Relaxed structures from a DFT study of the reaction O-H* + SiH3(NiPr2) → O-SiH3* + HNiPr2 (first ligand exchange) on hydroxylated monoclinic HfO2(001), with 7.6 bridging OH per nm²

They can include metastable forms, forms that only their symmetry keeps from distorting, and reference structures, such as a clean host or a free molecule. Many lattices were held, and may come from another functional. Learned potentials proposed many of the starting structures, and made any amorphous part.

A slab (6 C, 33 H, 32 Hf, 1 N, 72 O and 1 Si atoms), relaxed in r2SCAN+rVV10 with the first 36 atoms held:
145
Lattice="10.179 0 0 0 10.3684 0 0 0 30" pbc="T T F"
H 3.292 1.962 6
H 8.381 1.962 6.001
H 3.289 7.146 6
H 8.379 7.145 6
O 3.831 1.323 6.473
O 8.92 1.323 6.473
O 3.829 6.508 6.472
O 8.919 6.507 6.472
H 0.565 0.193 6.641
H 5.654 0.192 6.641
H 0.564 5.377 6.64
H 5.653 5.374 6.643
O 4.339 3.886 6.775
O 9.429 3.885 6.775
O 4.34 9.069 6.774
O 9.429 9.069 6.774
O 1.188 0.791 7.1
O 6.277 0.791 7.099
O 1.187 5.975 7.099
O 6.276 5.973 7.1
Hf 2.993 4.966 7.691
Hf 8.083 4.966 7.691
Hf 2.994 10.15 7.691
Hf 8.083 10.15 7.691
Hf 5.069 2.405 7.925
Hf 10.159 2.406 7.925
Hf 5.069 7.59 7.924
Hf 10.158 7.59 7.924
O 1.733 3.438 8.218
O 6.823 3.437 8.218
O 1.733 8.621 8.218
O 6.823 8.621 8.218
O 3.591 1.225 9.029
O 8.681 1.225 9.029
O 3.591 6.409 9.028
O 8.681 6.409 9.028
O 4.032 3.89 9.309
O 9.127 3.889 9.305
O 4.034 9.07 9.3
O 9.124 9.071 9.303
O 0.811 1.647 9.83
O 5.898 1.655 9.834
O 0.815 6.827 9.831
O 5.893 6.838 9.841
Hf 2.46 2.776 10.198
Hf 7.555 2.775 10.194
Hf 2.468 7.953 10.195
Hf 7.555 7.953 10.192
Hf 4.7 0.213 10.645
Hf 9.781 0.216 10.646
Hf 4.694 5.399 10.658
Hf 9.795 5.397 10.656
O 6.395 4.278 10.92
O 1.294 9.441 10.931
O 6.398 9.456 10.919
O 1.305 4.265 10.952
O 3.125 1.325 11.589
O 8.215 1.326 11.591
O 3.119 6.511 11.621
O 8.22 6.508 11.598
O 3.621 9.012 11.845
O 3.619 3.839 11.868
O 8.715 3.835 11.856
O 8.709 9.016 11.858
O 0.358 0.899 12.514
O 5.431 0.873 12.528
O 0.363 6.082 12.539
O 5.43 6.058 12.545
Hf 7.143 4.939 12.803
Hf 2.068 4.951 12.838
Hf 2.061 10.143 12.779
Hf 7.138 10.125 12.799
Hf 4.286 2.4 13.26
Hf 9.376 2.396 13.257
Hf 4.275 7.577 13.273
Hf 9.351 7.569 13.258
O 0.883 3.486 13.603
O 5.985 3.45 13.556
O 0.84 8.703 13.615
O 5.956 8.657 13.578
O 2.704 1.284 14.152
O 7.801 1.266 14.15
O 2.686 6.471 14.247
O 7.781 6.454 14.163
O 8.268 3.939 14.408
O 3.209 3.954 14.442
O 3.159 9.149 14.369
O 8.251 9.119 14.417
O 10.079 1.747 15.238
O 4.987 1.764 15.238
O 10.067 6.937 15.247
O 4.974 6.979 15.258
Hf 1.685 2.732 15.507
Hf 6.773 2.734 15.492
Hf 1.631 7.998 15.469
Hf 6.759 7.951 15.527
Hf 3.74 0.204 15.751
Hf 8.829 0.204 15.768
Hf 3.808 5.405 15.844
Hf 8.806 5.39 15.777
O 5.645 4.424 16.153
O 5.608 9.632 16.236
O 0.43 4.349 16.294
O 0.471 9.596 16.314
H 1.05 5.025 16.642
O 2.322 1.208 16.685
O 7.471 1.272 16.699
H 6.198 4.993 16.728
O 7.477 6.489 16.714
H 1.122 10.262 16.66
H 6.22 10.279 16.659
O 2.179 6.411 16.793
O 2.97 8.932 16.815
O 2.947 3.768 16.882
O 7.978 3.827 16.965
O 8.017 9.022 16.979
H 8.519 3.193 17.443
H 8.567 8.357 17.405
H 2.884 3.674 17.839
H 4.12 5.887 17.761
H 3.118 8.632 17.77
H 5.213 7.58 18.14
Si 2.596 6.393 18.462
H 1.201 6.804 18.879
H 4.792 10.026 18.875
H 6.437 9.388 18.978
H 2.635 5.055 19.147
N 3.442 7.762 19.187
C 4.928 7.864 19.159
H 2.128 10.166 19.264
H 0.895 8.907 19.444
C 5.427 9.292 19.382
H 5.303 5.865 19.917
C 1.724 9.412 19.947
H 6.701 6.948 19.986
C 5.616 6.895 20.113
C 2.8 8.416 20.371
H 5.468 9.559 20.442
H 1.323 9.927 20.825
H 3.594 8.993 20.85
H 1.409 6.885 21.066
H 5.383 7.139 21.154
C 2.283 7.434 21.422
H 3.055 6.711 21.698
H 1.991 7.978 22.325

A slab (6 C, 33 H, 32 Hf, 1 N, 72 O and 1 Si atoms), relaxed in r2SCAN+rVV10 with the first 36 atoms held:
145
Lattice="10.179 0 0 0 10.3684 0 0 0 30" pbc="T T F"
H 3.292 1.962 6
H 8.381 1.962 6.001
H 3.289 7.146 6
H 8.379 7.145 6
O 3.831 1.323 6.473
O 8.92 1.323 6.473
O 3.829 6.508 6.472
O 8.919 6.507 6.472
H 0.565 0.193 6.641
H 5.654 0.192 6.641
H 0.564 5.377 6.64
H 5.653 5.374 6.643
O 4.339 3.886 6.775
O 9.429 3.885 6.775
O 4.34 9.069 6.774
O 9.429 9.069 6.774
O 1.188 0.791 7.1
O 6.277 0.791 7.099
O 1.187 5.975 7.099
O 6.276 5.973 7.1
Hf 2.993 4.966 7.691
Hf 8.083 4.966 7.691
Hf 2.994 10.15 7.691
Hf 8.083 10.15 7.691
Hf 5.069 2.405 7.925
Hf 10.159 2.406 7.925
Hf 5.069 7.59 7.924
Hf 10.158 7.59 7.924
O 1.733 3.438 8.218
O 6.823 3.437 8.218
O 1.733 8.621 8.218
O 6.823 8.621 8.218
O 3.591 1.225 9.029
O 8.681 1.225 9.029
O 3.591 6.409 9.028
O 8.681 6.409 9.028
O 4.038 3.889 9.305
O 9.121 3.89 9.309
O 4.034 9.071 9.303
O 9.123 9.071 9.3
O 5.9 1.647 9.83
O 0.809 1.654 9.834
O 0.805 6.837 9.84
O 5.904 6.828 9.832
Hf 2.465 2.775 10.194
Hf 7.55 2.776 10.197
Hf 2.465 7.953 10.192
Hf 7.557 7.953 10.195
Hf 4.692 0.216 10.647
Hf 9.789 0.214 10.645
Hf 4.705 5.397 10.656
Hf 9.784 5.399 10.658
O 1.305 4.277 10.922
O 6.383 9.441 10.931
O 1.306 9.454 10.92
O 6.394 4.266 10.95
O 3.125 1.326 11.591
O 8.214 1.325 11.588
O 3.13 6.509 11.598
O 8.208 6.511 11.62
O 8.71 9.013 11.845
O 3.624 3.836 11.857
O 8.708 3.839 11.867
O 3.618 9.017 11.859
O 0.343 0.875 12.527
O 5.447 0.898 12.515
O 0.341 6.06 12.544
O 5.451 6.082 12.539
Hf 2.053 4.94 12.803
Hf 7.156 4.951 12.836
Hf 2.048 10.125 12.799
Hf 7.149 10.143 12.78
Hf 4.285 2.396 13.257
Hf 9.375 2.4 13.26
Hf 4.261 7.569 13.259
Hf 9.364 7.578 13.273
O 0.893 3.453 13.558
O 5.972 3.486 13.601
O 0.863 8.662 13.584
O 5.929 8.701 13.614
O 2.71 1.267 14.15
O 7.794 1.284 14.151
O 2.69 6.455 14.163
O 7.776 6.471 14.245
O 3.178 3.939 14.408
O 8.297 3.954 14.44
O 3.16 9.119 14.416
O 8.247 9.149 14.371
O 4.988 1.747 15.236
O 10.076 1.761 15.238
O 4.976 6.937 15.247
O 10.062 6.979 15.259
Hf 1.682 2.734 15.493
Hf 6.773 2.732 15.505
Hf 1.668 7.952 15.53
Hf 6.719 7.997 15.47
Hf 3.738 0.205 15.767
Hf 8.83 0.202 15.753
Hf 3.715 5.39 15.777
Hf 8.895 5.403 15.839
O 0.553 4.424 16.157
O 5.519 4.349 16.292
O 0.516 9.631 16.25
O 5.561 9.599 16.311
H 6.139 5.026 16.638
H 6.214 10.271 16.646
O 7.407 1.205 16.681
O 2.382 1.273 16.699
H 1.107 4.993 16.73
O 2.386 6.489 16.715
H 1.131 10.275 16.673
O 7.264 6.404 16.787
O 8.057 8.93 16.818
O 8.037 3.764 16.879
O 2.888 3.829 16.966
O 2.931 9.022 16.977
H 3.427 3.194 17.445
H 3.482 8.36 17.406
H 7.976 3.669 17.835
H 9.201 5.891 17.755
H 8.212 8.625 17.77
H 0.089 7.625 18.093
Si 7.696 6.384 18.457
H 6.296 6.789 18.879
H 10.132 9.985 18.902
H 7.741 5.044 19.143
C 10.026 7.819 19.146
N 8.536 7.762 19.192
H 1.494 9.183 19.187
H 7.436 10.247 19.177
C 0.438 9.186 19.469
H 0.106 5.744 19.749
H 1.6 6.68 19.66
C 0.546 6.724 19.952
H 6.782 8.043 20.208
C 7.689 9.94 20.196
C 7.804 8.417 20.312
H 8.597 0.095 20.497
H 0.37 9.429 20.531
H 6.884 10.282 20.854
H 0.495 6.909 21.026
C 8.271 7.994 21.703
H 8.301 6.905 21.794
H 9.261 8.387 21.948
H 7.573 8.379 22.451

A slab (6 C, 33 H, 32 Hf, 1 N, 72 O and 1 Si atoms), relaxed in r2SCAN+rVV10 with the first 36 atoms held:
145
Lattice="10.179 0 0 0 10.3684 0 0 0 30" pbc="T T F"
H 3.292 1.962 6
H 8.381 1.962 6.001
H 3.289 7.146 6
H 8.379 7.145 6
O 3.831 1.323 6.473
O 8.92 1.323 6.473
O 3.829 6.508 6.472
O 8.919 6.507 6.472
H 0.565 0.193 6.641
H 5.654 0.192 6.641
H 0.564 5.377 6.64
H 5.653 5.374 6.643
O 4.339 3.886 6.775
O 9.429 3.885 6.775
O 4.34 9.069 6.774
O 9.429 9.069 6.774
O 1.188 0.791 7.1
O 6.277 0.791 7.099
O 1.187 5.975 7.099
O 6.276 5.973 7.1
Hf 2.993 4.966 7.691
Hf 8.083 4.966 7.691
Hf 2.994 10.15 7.691
Hf 8.083 10.15 7.691
Hf 5.069 2.405 7.925
Hf 10.159 2.406 7.925
Hf 5.069 7.59 7.924
Hf 10.158 7.59 7.924
O 1.733 3.438 8.218
O 6.823 3.437 8.218
O 1.733 8.621 8.218
O 6.823 8.621 8.218
O 3.591 1.225 9.029
O 8.681 1.225 9.029
O 3.591 6.409 9.028
O 8.681 6.409 9.028
O 4.032 3.89 9.309
O 9.128 3.889 9.305
O 4.034 9.07 9.3
O 9.124 9.071 9.302
O 0.811 1.648 9.83
O 5.899 1.654 9.833
O 0.815 6.828 9.832
O 5.894 6.837 9.84
Hf 2.46 2.777 10.198
Hf 7.554 2.775 10.194
Hf 2.468 7.953 10.196
Hf 7.554 7.954 10.192
Hf 4.699 0.214 10.645
Hf 9.781 0.216 10.645
Hf 4.694 5.4 10.659
Hf 9.797 5.397 10.656
O 6.394 4.277 10.922
O 1.294 9.441 10.929
O 6.395 9.454 10.921
O 1.306 4.267 10.953
O 3.125 1.327 11.587
O 8.215 1.326 11.59
O 3.118 6.511 11.623
O 8.221 6.509 11.598
O 3.621 9.012 11.846
O 3.619 3.841 11.869
O 8.714 3.836 11.856
O 8.707 9.017 11.857
O 0.358 0.899 12.512
O 5.432 0.878 12.527
O 0.363 6.081 12.54
O 5.432 6.063 12.544
Hf 7.143 4.94 12.803
Hf 2.07 4.953 12.841
Hf 2.061 10.146 12.777
Hf 7.137 10.127 12.799
Hf 4.287 2.405 13.261
Hf 9.377 2.396 13.255
Hf 4.276 7.578 13.277
Hf 9.349 7.569 13.255
O 0.887 3.483 13.599
O 5.985 3.454 13.56
O 0.838 8.703 13.611
O 5.951 8.666 13.588
O 2.708 1.287 14.148
O 7.803 1.267 14.149
O 7.778 6.456 14.163
O 2.687 6.476 14.252
O 8.269 3.94 14.407
O 3.21 3.96 14.447
O 8.252 9.12 14.414
O 3.153 9.154 14.366
O 10.085 1.742 15.232
O 4.99 1.761 15.239
O 10.065 6.938 15.24
O 4.975 6.981 15.264
Hf 1.689 2.729 15.501
Hf 6.775 2.735 15.492
Hf 1.626 7.996 15.463
Hf 6.762 7.951 15.532
Hf 3.749 0.2 15.748
Hf 8.837 0.201 15.766
Hf 8.805 5.392 15.776
Hf 3.807 5.413 15.864
O 5.641 4.421 16.162
O 0.426 4.341 16.281
O 0.491 9.601 16.315
O 5.614 9.642 16.252
H 1.044 5.022 16.621
H 1.144 10.28 16.644
O 2.324 1.194 16.679
O 7.48 1.273 16.695
H 6.196 4.992 16.733
O 7.475 6.487 16.715
H 6.236 10.293 16.658
O 2.143 6.403 16.788
O 3.007 8.901 16.81
O 2.942 3.759 16.883
O 7.979 3.829 16.966
O 8.031 9.021 16.968
H 8.525 3.191 17.434
H 8.543 8.366 17.451
H 3.279 8.532 17.695
H 2.894 3.635 17.836
H 4.078 5.894 17.776
H 5.631 8.652 18.393
Si 2.455 6.367 18.473
H 1.021 6.722 18.815
H 3.542 0.056 19.14
H 2.548 5.03 19.141
H 1.591 8.872 19.114
N 3.271 7.698 19.279
H 4.912 6.478 19.409
C 5.686 8.433 19.46
H 6.674 8.007 19.657
C 4.612 7.427 19.866
C 2.373 8.731 19.872
H 5.616 9.376 20.006
C 3.043 10.09 20.053
H 2.277 0.462 20.3
H 3.77 10.083 20.867
H 1.216 7.319 21.057
C 1.65 8.316 21.156
C 4.616 7.201 21.376
H 0.834 9.019 21.351
H 3.85 6.483 21.679
H 5.591 6.803 21.672
H 4.463 8.129 21.931
H 2.308 8.324 22.025

A slab (6 C, 33 H, 32 Hf, 1 N, 72 O and 1 Si atoms), relaxed in r2SCAN+rVV10 with the first 36 atoms held:
145
Lattice="10.179 0 0 0 10.3684 0 0 0 30" pbc="T T F"
H 3.292 1.962 6
H 8.381 1.962 6.001
H 3.289 7.146 6
H 8.379 7.145 6
O 3.831 1.323 6.473
O 8.92 1.324 6.473
O 3.829 6.508 6.472
O 8.919 6.507 6.472
H 0.565 0.193 6.641
H 5.654 0.192 6.641
H 0.564 5.377 6.64
H 5.653 5.374 6.643
O 4.339 3.886 6.775
O 9.429 3.885 6.775
O 4.34 9.07 6.774
O 9.429 9.07 6.774
O 1.188 0.791 7.1
O 6.277 0.791 7.099
O 1.187 5.975 7.099
O 6.276 5.973 7.1
Hf 2.993 4.966 7.691
Hf 8.083 4.966 7.691
Hf 2.994 10.15 7.691
Hf 8.083 10.15 7.691
Hf 5.069 2.406 7.925
Hf 10.158 2.406 7.924
Hf 5.069 7.59 7.924
Hf 10.158 7.59 7.924
O 1.733 3.438 8.218
O 6.823 3.437 8.218
O 1.733 8.621 8.218
O 6.823 8.621 8.218
O 3.591 1.225 9.029
O 8.681 1.225 9.029
O 3.592 6.409 9.028
O 8.681 6.409 9.028
O 4.035 3.888 9.307
O 9.122 3.887 9.308
O 4.034 9.072 9.305
O 9.124 9.072 9.304
O 0.811 1.649 9.833
O 5.9 1.649 9.833
O 0.81 6.832 9.832
O 5.901 6.831 9.833
Hf 2.464 2.771 10.195
Hf 7.552 2.772 10.198
Hf 2.464 7.956 10.195
Hf 7.554 7.956 10.195
Hf 4.695 0.216 10.651
Hf 9.785 0.217 10.651
Hf 4.699 5.4 10.653
Hf 9.786 5.4 10.651
O 1.301 4.264 10.934
O 6.39 4.263 10.943
O 1.299 9.449 10.934
O 6.387 9.448 10.934
O 3.126 1.327 11.595
O 8.215 1.328 11.596
O 3.128 6.51 11.595
O 8.216 6.51 11.595
O 3.623 3.835 11.864
O 8.709 3.838 11.872
O 3.617 9.021 11.861
O 8.709 9.02 11.855
O 0.35 0.894 12.533
O 5.443 0.897 12.529
O 0.356 6.077 12.525
O 5.445 6.078 12.534
Hf 2.053 4.944 12.806
Hf 7.147 4.95 12.816
Hf 2.052 10.132 12.805
Hf 7.144 10.134 12.803
Hf 4.286 2.4 13.265
Hf 9.367 2.399 13.269
Hf 4.273 7.579 13.262
Hf 9.374 7.58 13.258
O 0.867 3.488 13.602
O 5.962 3.495 13.616
O 0.865 8.678 13.602
O 5.946 8.683 13.602
O 2.712 1.278 14.161
O 7.792 1.283 14.166
O 2.694 6.46 14.163
O 7.801 6.472 14.164
O 3.171 3.944 14.419
O 8.267 3.961 14.445
O 3.165 9.129 14.419
O 8.259 9.137 14.4
O 4.994 1.763 15.269
O 10.074 1.766 15.261
O 4.966 6.956 15.252
O 10.074 6.95 15.25
Hf 1.672 2.756 15.516
Hf 6.765 2.768 15.538
Hf 1.667 7.946 15.525
Hf 6.757 7.938 15.503
Hf 3.742 0.209 15.772
Hf 8.836 0.198 15.765
Hf 3.734 5.396 15.774
Hf 8.821 5.419 15.811
O 0.482 4.384 16.286
O 5.56 4.406 16.307
O 0.514 9.624 16.275
O 5.566 9.591 16.314
O 2.379 1.278 16.705
O 7.479 1.278 16.711
H 1.094 4.998 16.745
H 6.194 5.091 16.651
O 7.338 6.402 16.672
O 2.379 6.47 16.714
H 6.211 10.241 16.677
H 1.139 10.275 16.673
O 8.054 8.955 16.878
O 2.911 3.836 16.975
O 8.015 3.838 17.004
O 2.932 9.021 16.977
H 3.462 3.18 17.412
H 8.594 3.171 17.386
H 3.491 8.357 17.392
H 8.215 8.632 17.794
H 9.669 6.265 17.926
H 6.12 8.312 18.555
H 0.898 8.113 18.657
H 8.213 0.287 18.94
H 9.957 10.317 19.043
H 7.501 6.303 19.084
Si 10.053 7.135 19.069
C 6.117 7.841 19.541
N 8.611 7.982 19.549
C 9.034 0.062 19.625
H 5.29 7.125 19.578
C 7.431 7.114 19.819
H 0.442 6.212 20.09
H 9.168 0.921 20.29
H 5.907 8.615 20.286
C 8.758 9.169 20.437
H 7.792 9.3 20.936
H 0.644 8.93 21.081
C 7.429 6.506 21.221
H 6.593 5.808 21.322
H 8.353 5.957 21.421
C 9.821 8.98 21.52
H 7.311 7.275 21.99
H 9.653 8.067 22.096
H 9.815 9.828 22.21

A slab (18 H, 32 Hf, 72 O and 1 Si atoms), relaxed in r2SCAN+rVV10 with the first 36 atoms held:
123
Lattice="10.179 0 0 0 10.3684 0 0 0 30" pbc="T T F"
H 3.292 1.962 6
H 8.381 1.962 6.001
H 3.289 7.146 6
H 8.379 7.145 6
O 3.831 1.323 6.473
O 8.92 1.323 6.473
O 3.829 6.508 6.472
O 8.919 6.507 6.472
H 0.565 0.193 6.641
H 5.654 0.192 6.641
H 0.564 5.377 6.64
H 5.653 5.374 6.643
O 4.339 3.886 6.775
O 9.429 3.885 6.775
O 4.34 9.069 6.774
O 9.429 9.069 6.774
O 1.188 0.791 7.1
O 6.277 0.791 7.099
O 1.187 5.975 7.099
O 6.276 5.973 7.1
Hf 2.993 4.966 7.691
Hf 8.083 4.966 7.691
Hf 2.994 10.15 7.691
Hf 8.083 10.15 7.691
Hf 5.069 2.405 7.925
Hf 10.159 2.406 7.925
Hf 5.069 7.59 7.924
Hf 10.158 7.59 7.924
O 1.733 3.438 8.218
O 6.823 3.437 8.218
O 1.733 8.621 8.218
O 6.823 8.621 8.218
O 3.591 1.225 9.029
O 8.681 1.225 9.029
O 3.591 6.409 9.028
O 8.681 6.409 9.028
O 4.034 3.888 9.307
O 9.122 3.887 9.308
O 4.033 9.072 9.307
O 9.123 9.072 9.306
O 0.813 1.645 9.83
O 5.901 1.646 9.83
O 0.812 6.829 9.828
O 5.902 6.829 9.83
Hf 2.464 2.771 10.197
Hf 7.551 2.772 10.197
Hf 2.462 7.957 10.195
Hf 7.553 7.957 10.196
Hf 4.695 0.218 10.652
Hf 9.786 0.218 10.652
Hf 4.698 5.401 10.652
Hf 9.786 5.401 10.651
O 1.297 4.26 10.939
O 6.387 4.261 10.943
O 1.297 9.447 10.938
O 6.386 9.447 10.937
O 3.127 1.328 11.596
O 8.216 1.328 11.595
O 3.128 6.512 11.593
O 8.216 6.51 11.594
O 3.621 3.837 11.867
O 8.708 3.84 11.87
O 3.617 9.024 11.865
O 8.707 9.022 11.863
O 0.355 0.902 12.529
O 5.447 0.902 12.526
O 0.359 6.084 12.521
O 5.445 6.083 12.529
Hf 2.053 4.946 12.808
Hf 7.143 4.95 12.814
Hf 2.053 10.133 12.811
Hf 7.143 10.135 12.805
Hf 4.283 2.398 13.269
Hf 9.372 2.403 13.267
Hf 4.275 7.581 13.262
Hf 9.373 7.579 13.261
O 0.859 3.505 13.616
O 5.954 3.5 13.62
O 0.858 8.687 13.61
O 5.945 8.689 13.608
O 2.709 1.279 14.165
O 7.796 1.285 14.164
O 2.701 6.461 14.16
O 7.794 6.47 14.163
O 3.169 3.943 14.425
O 8.261 3.958 14.437
O 3.166 9.128 14.425
O 8.255 9.135 14.42
O 4.985 6.948 15.245
O 10.079 6.936 15.239
O 4.999 1.753 15.262
O 10.077 1.765 15.258
Hf 1.673 2.764 15.53
Hf 6.764 2.763 15.535
Hf 1.669 7.942 15.529
Hf 6.752 7.946 15.51
Hf 3.74 0.21 15.783
Hf 8.834 0.216 15.766
Hf 3.739 5.399 15.777
Hf 8.823 5.409 15.798
O 0.47 4.396 16.32
O 5.562 4.399 16.312
O 0.488 9.6 16.294
O 5.575 9.584 16.328
O 2.391 1.295 16.707
O 7.477 1.274 16.711
H 6.184 5.035 16.736
O 7.4 6.448 16.689
O 2.394 6.48 16.706
H 6.206 10.228 16.722
H 1.085 4.997 16.791
H 1.105 10.204 16.761
O 8.065 8.967 16.949
O 2.907 3.849 16.976
O 8.002 3.841 16.986
O 2.91 9.03 16.976
H 3.431 3.205 17.461
H 8.537 3.2 17.462
H 3.418 8.383 17.474
H 9.662 7.199 18.037
Si 8.679 8.289 18.316
H 9.418 9.362 19.033
H 7.607 7.775 19.194

A slab (18 H, 32 Hf, 72 O and 1 Si atoms), relaxed in r2SCAN+rVV10 with the first 36 atoms held:
123
Lattice="10.179 0 0 0 10.3684 0 0 0 30" pbc="T T F"
H 3.292 1.962 6
H 8.381 1.962 6.001
H 3.289 7.146 6
H 8.379 7.145 6
O 3.831 1.323 6.473
O 8.92 1.323 6.473
O 3.829 6.508 6.472
O 8.919 6.507 6.472
H 0.565 0.193 6.641
H 5.654 0.192 6.641
H 0.564 5.377 6.64
H 5.653 5.374 6.643
O 4.339 3.886 6.775
O 9.429 3.885 6.775
O 4.34 9.069 6.774
O 9.429 9.069 6.774
O 1.188 0.791 7.1
O 6.277 0.791 7.099
O 1.187 5.975 7.099
O 6.276 5.973 7.1
Hf 2.993 4.966 7.691
Hf 8.083 4.966 7.691
Hf 2.994 10.15 7.691
Hf 8.083 10.15 7.691
Hf 5.069 2.405 7.925
Hf 10.159 2.406 7.925
Hf 5.069 7.59 7.924
Hf 10.158 7.59 7.924
O 1.733 3.438 8.218
O 6.823 3.437 8.218
O 1.733 8.621 8.218
O 6.823 8.621 8.218
O 3.591 1.225 9.029
O 8.681 1.225 9.029
O 3.591 6.409 9.028
O 8.681 6.409 9.028
O 4.035 3.888 9.307
O 9.12 3.887 9.312
O 4.034 9.071 9.303
O 9.124 9.071 9.302
O 0.812 1.649 9.829
O 5.9 1.649 9.828
O 0.809 6.83 9.833
O 5.904 6.829 9.832
Hf 2.465 2.771 10.196
Hf 7.549 2.775 10.2
Hf 2.463 7.956 10.191
Hf 7.555 7.957 10.195
Hf 4.693 0.219 10.647
Hf 9.788 0.217 10.647
Hf 4.704 5.398 10.654
Hf 9.784 5.399 10.655
O 1.299 4.262 10.934
O 1.3 9.452 10.927
O 6.389 9.454 10.924
O 6.39 4.259 10.954
O 3.126 1.328 11.594
O 8.215 1.329 11.596
O 3.13 6.509 11.593
O 8.213 6.51 11.608
O 3.624 3.836 11.866
O 8.707 3.838 11.883
O 3.614 9.022 11.854
O 8.708 9.019 11.85
O 0.35 0.895 12.527
O 5.452 0.912 12.514
O 0.355 6.073 12.524
O 5.451 6.082 12.531
Hf 2.05 4.936 12.807
Hf 7.152 4.949 12.836
Hf 2.048 10.13 12.803
Hf 7.153 10.153 12.784
Hf 4.259 7.572 13.245
Hf 4.289 2.399 13.269
Hf 9.37 2.395 13.282
Hf 9.368 7.571 13.261
O 0.868 3.483 13.603
O 5.962 3.503 13.632
O 0.858 8.675 13.589
O 5.926 8.708 13.578
O 2.712 1.274 14.159
O 7.79 1.281 14.176
O 2.696 6.453 14.155
O 7.779 6.466 14.206
O 3.172 3.938 14.423
O 3.165 9.123 14.414
O 8.249 9.149 14.386
O 8.284 3.956 14.47
O 4.983 6.945 15.229
O 10.077 6.942 15.219
O 5.007 1.749 15.25
O 10.078 1.738 15.255
Hf 6.711 8.011 15.441
Hf 1.67 2.748 15.518
Hf 6.781 2.748 15.534
Hf 1.676 7.943 15.52
Hf 3.737 0.217 15.773
Hf 8.835 0.177 15.793
Hf 3.732 5.398 15.774
Hf 8.844 5.429 15.857
O 0.471 4.373 16.272
O 5.548 4.376 16.316
O 0.509 9.601 16.258
O 5.578 9.612 16.309
O 2.41 1.307 16.712
O 7.488 1.265 16.726
O 2.408 6.494 16.7
H 6.209 10.244 16.725
H 1.052 4.928 16.829
O 7.411 6.586 16.761
H 1.109 10.171 16.781
H 6.13 4.893 16.901
O 8.061 8.882 16.904
O 2.883 3.858 16.976
O 7.951 3.876 17.016
O 2.919 9.035 16.963
H 3.399 3.207 17.459
H 3.397 8.393 17.494
H 8.431 3.271 17.588
H 9.459 6.338 17.675
Si 8.501 7.596 17.925
H 9.669 8.312 18.551
H 7.62 7.312 19.083
